crystal & space group & case & method & remark & result \\
\hline
monoclinic hafnium oxide & P21/c, #14 & Sn atom occupying a Hf lattice site next to a Nb atom occupying a Hf lattice site, charge -2, spin 1/2, about C1 symmetry, nucleus: O with 1 Nb at 2.04 Å and 2 Hf at 2.07 to 2.13 Å, 2.04 Å from the atom with the most spin & PBEsol on HSE06 geometries & - & isotropic ¹⁷O hyperfine constant A_iso 3.94 MHz; anisotropic ¹⁷O hyperfine coupling constant b (A∥ = a + 2b) -3.73 MHz; quadrupolar coupling constant χ of oxygen-17 1.53 MHz; integrated spin magnetization in the atom's Voronoi volume 0.039 electrons \\
monoclinic ZrO2 & P21/c & N on O's site next to Sc on Zr's site, charge +1, spin 1/2, on the O site with 3 Zr at a mean 2.09 Å, about C1 symmetry, nucleus: O with 3 Zr at 2.06 to 2.13 Å, 2.75 Å from the atom with the most spin & r²SCAN on HSE06 geometries & in a test radical the isotropic part was over 25% off the all-electron value & isotropic ¹⁷O hyperfine constant A_iso -9.91 MHz; anisotropic ¹⁷O hyperfine coupling constant b (A∥ = a + 2b) -4.88 MHz \\
HZO & Pc, #7 & Y atom occupying a Hf lattice site next to a Ga atom occupying a Hf lattice site, polar orthorhombic phase, Hf and Zr in alternate (001) planes, charge -1, spin 1/2, about C1 symmetry, nucleus: O with 1 Zr at 2.06 Å, 1 Hf at 2.10 Å and 1 Y at 2.15 Å, 2.92 Å from the atom with the most spin & DD-PBE0 on HSE06 geometries & a lower, rearranged state exists & isotropic ¹⁷O hyperfine constant A_iso -3.73 MHz; anisotropic ¹⁷O hyperfine coupling constant b (A∥ = a + 2b) -3.86 MHz; quadrupolar coupling constant χ of oxygen-17 1.42 MHz; integrated spin magnetization in the atom's Voronoi volume 0.021 electrons \\
α-quartz SiO2 & P3221 & Al on Si's site next to Hf on Si's site, charge 0, spin 1/2, about C1 symmetry, nucleus: O with 1 Si at 1.62 Å and 1 Al at 1.73 Å, 2.38 Å from the atom with the most spin & PBEsol on HSE06 geometries & HSE06, which gave the structure, may spread the hole too far & isotropic ¹⁷O hyperfine constant A_iso -20.9 MHz; anisotropic ¹⁷O hyperfine coupling constant b (A∥ = a + 2b) -47.1 MHz; quadrupolar coupling constant χ of oxygen-17 3.95 MHz; integrated spin magnetization in the atom's Voronoi volume 0.298 electrons \\